DFT results

Task: estimate the r2SCAN+U result for Fe15O16 (P1).
Answer: magnetic moment 0.13 Bohr magnetons per atom

Task: estimate the r2SCAN result for Na2ZnPtO4 (P2/m).
Answer: magnetic moment 0.00 Bohr magnetons per atom